DFT results

1. triclinic La$_{3}$Al$_{2}$I$_{2}$ (space group #2): DFT (r2SCAN) mean density of states in a window of roughly ±0.4 eV centred on E$_{F}$ 0.603 states/eV per atom
2. AsSeCl, neutral V$_{\mathrm{Cl}}$ center in a sheet, 36-atom cell: WC (remark: doubtful) IP 5.01 eV
3. tetragonal Ca$_{2}$Mg$_{3}$La (space group #123): MS-PBEl (remark: doubtful: it includes the strain energy of another functional's geometry) E$_{form}$ -0.07 eV per atom
4. (110) orthorhombic Sc$_{2}$CoAs surface (space group #38), 7.8 Å film: hybrid DFT (HSE06) IP 3.87 eV
5. monoclinic Y$_{6}$Pd$_{3}$In$_{22}$Sn$_{2}$ (space group #3), middle pair: hybrid DFT (HSE06) mean density of states in a window of roughly ±0.4 eV centred on E$_{F}$ 0.337 states/eV per atom
6. orthorhombic Mg$_{2}$AgF$_{5}$ (space group #63), neutral V$_{\mathrm{F}}$ center (site 3 of 3), 48-atom cell, from the pure elements: r2SCAN+D4 (remark: doubtful: it includes the strain energy of another functional's geometry) formation energy E$_{f}$ 5.39 eV
7. rhombohedral ordered Mg$_{0.25}$Zn$_{0.75}$Se$_{0.25}$Te$_{0.75}$ (space group #160), neutral Zn$_{\mathrm{Te}}$ center (site 3 of 3), 32-atom cell: AM05 net magnetic moment of the simulation cell (spin only) 0.000 Bohr magnetons, maximum site-projected spin moment 0.000 Bohr magnetons
8. (11$\bar{2}$0) rhombohedral Co$_{3}$Pd$_{2}$Ni$_{3}$ surface (space group #160), 6.4 Å film: N12 magnetization M 0.95 μB/atom
9. orthorhombic La$_{6}$Ag$_{6}$BiSb$_{5}$ (space group #36), far pair: DFT (PBEsol) energy change ΔE on forming the pair from isolated defects -0.016 eV
10. tetragonal ZnSb$_{2}$ (space group #96): PBEsol+D3(BJ) calculated widest gap in the density of states around E$_{F}$ 0.711 eV, calculated gap between the highest occupied and lowest unoccupied levels 0.711 eV
11. (100) tetragonal BaPdSi$_{3}$ surface (space group #107), 4.4 Å film: hybrid DFT (HSE06) mean density of states in a window of roughly ±0.2 eV centred on E$_{F}$ 0.425 states/eV per atom
12. hexagonal KCuTe (space group #187): HISS calculated lowest direct band-gap energy E$_{dir}$ 2.014 eV, directionally averaged hole effective mass (harmonic mean) 0.297 m_0
13. tetragonal ordered Ta$_{2}$W$_{2.5}$Mo$_{0.5}$ (space group #123), Ti$_{\mathrm{Ta}}$ center (site 1 of 2), 1 in 16: DFT (r2SCAN) unit-cell edge length a 3.208 Å, c 16.06 Å, average distance from the dopant site to its 8 nearest neighbors 2.782 Å, per-atom volume change ΔV/V$_{0}$ -0.246 %
14. (100) tetragonal MoFeRhNi surface (space group #119), 7.3 Å film: DFT (r2SCAN) (remark: doubtful) magnetization M 0.59 μB/atom
15. tetragonal HfNb$_{2}$Mo (space group #123): r2SCAN+SOC mean atomic volume 18.3 Å3/atom
16. (100) β-RbCrCl$_{3}$ surface (space group #12), 12.0 Å film: DFT (PBEsol) (remark: not the ground state) conduction band minimum below the vacuum level 3.02 eV